Simulation summary

crystal  symmetry  case  theory  remark  result
Cu4In4Se7S  Imm2  -  DFT (r2SCAN)  -  median ħω of optical transitions 3.332 eV; alloy formation enthalpy from the P-4m2 parent compounds CuInS2 and CuInSe2 2.940 meV per atom
NbW4Mo  P3m1  -  PET-OMAD-S (machine-learned potential)  without LO-TO splitting  maximum zone-center phonon frequency (no LO-TO splitting) 241 cm-1
RhAg8  I4/mmm  neutral silver vacancy defect (VAg) (next to 11 Ag and 1 Rh), 27-atom cell  DFT (r2SCAN)  -  electronic density of states near the Fermi level (within about 0.4 eV) 0.454 states/eV per atom
BeCd2ZnS4  R3m  -  PET-OMat-S (machine-learned potential)  -  E_form -0.69 eV/atom
ScTi2Co3  P4/mmm  -  r2SCAN+rVV10  -  electronic density of states near the Fermi level (within about 0.2 eV) 0.391 states/eV per atom; spin polarization ratio near the Fermi energy 69.52 %; largest on-site spin moment 1.333 μ_B
Mg2MnPd3  P-3m1  (10-10)-oriented surface, 11.4 Å film  hybrid DFT (HSE06)  not the ground state; doubtful: the result may have an error that comes from the set-up or the analysis  largest on-site spin moment 4.535 μ_B
Hf3CoNi2Al3  P-62m  -  DFT (r2SCAN)  -  density 9.518 g cm⁻³; average nearest-neighbor distance 2.549 Å; cell parameter a 6.776 Å; c-axis lattice parameter 3.478 Å; mean bond length at the Hf site for 11-fold coordination 2.840 Å
Co2Pd2Ni3  R3m  (11-20)-oriented surface, 3.9 Å film  DFT (r2SCAN)  -  γ_surf 2.00 J m⁻²